Crystal & Symmetry & System & Functional & Remark & Volume [Å3/atom] \\
\hline
CuTaVO$_{6}$ & #2 & P-1 order with 67% unlike pairs & PBEsol & not the ground state & 11.5 \\
NbZn$_{4}$ & #166 & - & PBEsol & - & 14.9 \\
Ti$_{3}$Pd$_{5}$ & #123 & at 20 GPa & PET-OMat-S (machine-learned potential) & - & 14.2 \\
weberite-type La$_{3}$TaO$_{7}$ & #63 & - & PBEsol & - & 14.7 \\
Tl$_{2}$Bi$_{2}$Se$_{5}$ & #164 & - & r2SCAN+rVV10 & - & 28.0 \\
HfTa$_{2}$SiC$_{4}$ & #156 & - & r²SCAN & - & 13.6 \\
Ag$_{2}$Cu$_{3}$In$_{5}$ & #156 & - & PET-OMat-S (machine-learned potential) & - & 20.4 \\
In2F3 & C2/m & - & AM05 & - & 18.6 \\